Computed values

NaAsS2 (R-3), (0001) surface by DFT (r2SCAN) => surface energy 0.2 J/m2
antiperovskite Y3AlC (110) by r2SCAN+rVV10 => surface energy 1.5 J/m2
Bi5TiNbWO15 (100) (C2, monoclinic) by DFT (r2SCAN) => surface energy 0.9 J/m2
Ni2Pt3 (100) (P-1, triclinic), ISPIN = 1 by DFT (r2SCAN) => surface energy 1.8 J/m2
K2Pt(CN)6 (potassium hexacyanoplatinate(IV)) (P-31m, trigonal), (20-21) slab by r2SCAN+rVV10 (remark: perhaps lowered by a distortion) => surface energy 0.2 J/m2
orthorhombic DyRhO3 (010) by DFT (r2SCAN) (remark: may be polar) => surface energy 2.2 J/m2
Ru4Ir3 (01-12) (R-3m, rhombohedral) by DFT (r2SCAN) => surface energy 3.1 J/m2
Mg2Si2As3P (11-1) (C2, monoclinic) by DFT (r2SCAN) => surface energy 0.8 J/m2
indium monotelluride-I (310) by RPBE => surface energy 0.1 J/m2
Ag6Au3Cd2 (-112) (P-1, triclinic) by DFT (r2SCAN) => surface energy 0.9 J/m2
Ti2Ni (100) (Fd-3m, cubic) by DFT (r2SCAN) => surface energy 2.1 J/m2
Nb3Te4 (P63/m), (21-30) surface by DFT (r2SCAN) => surface energy 0.6 J/m2
GdAuIn (10-10) (P-62m, hexagonal) by DFT (r2SCAN) => surface energy 1.2 J/m2
Cu6AuGe (P-6m2), (0001) surface by DFT (r2SCAN) => surface energy 1.2 J/m2
Li3BaGe2 (20-1) (C2/m, monoclinic) by DFT (r2SCAN) => surface energy 0.4 J/m2
LiGeSbTe3 (10-2) (P1, triclinic) by DFT (r2SCAN) => surface energy 0.2 J/m2